First-principles data

HSE06 + transition-state theory with a kT/h prefactor gives normal O site near the interface of an amorphous SiO2 film on amorphous InGaZnO4 (model 2) (1.3 Å into the amorphous InGaZnO4 from interface 2, total charge +1, reaction: O-H → H on another O, sought towards the channel's middle) (remark: one path at one site in one model; not checked against measurements) an order of magnitude, log10(k/s⁻¹), of the forward rate with zero-point vibrational energy correction at 125 °C of -2.4, an order of magnitude, log10(k/s⁻¹), of the forward rate with zero-point vibrational energy correction at 400 °C of 4.1, a log10 of the backward rate constant in s⁻¹, including ZPE correction, at 125 °C of 10.6 and a log10 of the backward rate constant in s⁻¹, including ZPE correction, at 400 °C of 11.8.
RPBE ΔSCF on r²SCAN+rVV10 geometries gives a surface Ru atom (bonded to 2 H and 9 Ru, and to C of the adsorbate; 0.1 Å above the adsorbate-free surface's top heavy atom) beside intact adsorbed 3-hexyne on Ru(0001) with 1 ML of H in fcc sites (θ = 0.99 nm⁻²) (remark: its lab check passed, but had no case like this; at best metastable, as a reacted form is lower; a bond of the surface opens) a BE(Ru 3d5/2) relative to the Fermi edge with single-line experimental calibration of 279.95 eV and a Ru 3d5/2 CLS relative to the substrate component of -0.04 eV.
transition-state theory on rev-vdW-DF2//r²SCAN+rVV10 predicts that the reaction Ti(NMe2)4 → C8H23N4Ti* + H* (by C-H scission; Ti(NMe2)4 = tetrakis(dimethylamido)titanium) on bare W(110) surface (cell footprint 1.13 nm², gas pressure set to 10 Pa) (remark: this method missed its lab check on sticking probabilities) has an Arrhenius parameter E_a for the rate constant from the adsorbed state at 250 °C of 0.24 eV, a log10(k/s⁻¹) from the adsorbed state at 250 °C of 10.8, a log10 of the backward rate constant (s⁻¹) at 250 °C of 1.4 and a log10 of the reaction probability per impingement at T = 250 °C of 0.0.
ωB97M-V//ωB97X-D3(BJ) predicts that the gas-phase dissociation Ni(C2Me2)(CO)2⁻ → Ni(CO)2⁻ + MeC≡CMe (C2Me2: 2-butyne) (remark: not checked against measurements; the double hybrid and the other functionals disagree; more diffuse functions might bind the anion more; the ion is at best metastable) has a reaction energy for dissociation at 0 K of 0.93 eV.
hybrid DFT (HSE06) predicts that substitutional P on the C site next to a C vacancy in 4H-SiC (4H polytype, charge +2, spin 1/2, on the quasi-cubic site of C and the quasi-cubic site of C, about C1 symmetry, nucleus: C with 4 Si at 1.87 to 1.89 Å, 4.96 Å from the atom with the most spin, mean of 2 alike) has an isotropic ¹³C hyperfine coupling constant of 19.2 MHz, a b(¹³C) (where A∥ = a + 2b) of 3.04 MHz, a net spin within the atom's Voronoi cell of 0.030 electrons, a l = 0 projected spin population in the atom's PAW sphere of 0.003 electrons and a local p-channel spin population (PAW-sphere projection) of 0.015 electrons.
hybrid DFT (HSE06) predicts that the Pd interstitial in wurtzite GaN (in the lowest-energy configuration along its migration path) (remark: a rival form or path lies close; not checked against measurements) has a relaxation volume in charge state +2 with the Fermi level at the valence band maximum of 18.4 Å³ and a relaxation volume at charge +2, Fermi level at the bottom of the conduction band of 30.6 Å³.
ωB97M-V/C-PCM//B3LYP-D4 gives the aqueous cleavage of the In-O bond of In(OH)2(H2O)-OIn(OH)2(H2O) (a cluster model of In2O3) by oxalic acid (3 further explicit waters, etchant at 1 mol/L, a path on which the metal first binds the new group) (remark: this method missed its lab check; rough, as its top isn't a saddle; the metal has fewer neighbors than in many solids, so may react far more easily than its film; the metal may hold too few waters; ωB97M-V's barriers on metals are below measured ones; forms with a further bridge, which can be much lower, were left out) a ΔG‡ at 25 °C (maximum rise in G from the reactants or any prior minimum) of 72.2 kJ/mol and a log10 of the Eyring rate constant per bond (s⁻¹) at 25 °C and 1 M etchant of 0.2.
LAK on r²SCAN geometries predicts that an In atom (bonded to 5 O; 3.36 Å from the defect) at an O vacancy holding one H (charge -1; as H on metal; the missing O was bonded to 2 In and 2 Zn; nearest metals Zn at 1.8 Å, In at 2.1 Å, Zn at 2.1 Å, In at 2.4 Å and Ga at 3.3 Å) in amorphous InGaZnO4 (cooled at 270 K/ps) (remark: such values missed their lab check, which had only other elements; a learned potential made the glass; it may ionize in a larger cell; metals trap two of the electrons, and in HSE06 such forms are almost never as stable as charge +1) has a C_Q(¹¹⁵In) of 264 MHz.
DFT (PBEsol) gives HfO2 in the tetragonal P42/nmc phase with 6.25% yttrium and 6.25% niobium substitution on the cation sublattice (stress-free, Hf28Y2Nb2O64 SQS supercell, one configuration) (remark: the same calculation in r2SCAN+rVV10 missed its lab check; the tetragonal cell is distorted, and is tetragonal only on average; the cell is held, and may deform if free) a mean static k value at fixed strain of 44.8, an ε_min^S (static, smallest principal value) of 22.1, a middle eigenvalue of the static dielectric tensor at fixed strain of 54.1 and a highest principal static k value at fixed strain of 58.2.
RPBE//rev-vdW-DF2 gives the dissociation step c-CH(SiH2)CHCHCHCH(ad) → c-C5H5(ad) + SiH2(ad) on the Si-terminated (011) facet of IrSi (axis convention b < a < c) (remark: the saddle is mainly another motion than the bond's breaking) an E_TS − E_IS, with the adsorbed reactant as initial state of 0.62 eV.
DFT (PBEsol) predicts that arsenic vacancies in zinc-blende BAs (charge state +1) (remark: from a small supercell, whose images affect the defect strongly; a lower structure may have been missed; this charge state may not be the stable one) has a distance from the vacancy site to its 4 nearest B neighbors of 2.21 angstrom.
ωB97M-V//PBE0-D3(BJ) predicts that the gas-phase reaction SeHI → Se + HI (remark: not checked against measurements; spin-orbit coupling is treated only roughly) has a reaction enthalpy change, ΔH_rxn (298 K) of 181.9 kJ/mol, a reaction Gibbs free energy at 298 K and 1 bar of 152 kJ/mol, a reaction Gibbs free energy at 500 K and 1 bar of 131 kJ/mol and a reaction Gibbs free energy at 700 K and 1 bar of 111 kJ/mol.